{"formula": "ordered Zr2Fe2Al0.5Ga0.5", "sg": "C2/m", "xc": "r2SCAN", "energy of formation [eV per atom]": -0.14}